DFT results

| Formula | System | Functional | Remark | Result |
|---|---|---|---|---|
| dimerized Ge(100)-(2×1) with one terminal Ge-H bond per dimer atom | etch step (*Ge)2(*GeH)GeH + H2(g) → (*Ge)2GeH2 + *GeH2 (H2 breaking the Ge-Ge dimer bond), 1.28 nm² slab model | r2SCAN+rVV10 | - | Ge-H distance at the transition state (a bond that the reaction forms, shorter of two) 2.22 Å; Ge-H distance at the transition state (a bond that the reaction forms, longer of two) 2.71 Å; scissile H–H bond length in the transition-state geometry 0.78 Å; scissile Ge–Ge bond length in the transition-state geometry 3.86 Å; lower limit of the transition-state imaginary vibrational frequency 291 cm^-1 |
| (111) surface of silicon with one H atop every top-layer Si atom | etch step (*Si)GeBr3 + H(g) → *Si• + GeHBr3(g) (H• breaking the last Ge-Si back bond, from the Ge side), A = 1.15 nm² per surface cell | r2SCAN+rVV10 | the saddle covers only a later part of the step | r(Ge-H) at the TS, bond formed 1.53 Å; r(Ge-Si) at the TS, bond broken 2.87 Å; lower limit of the imaginary vibrational frequency at the transition state 238 cm^-1 |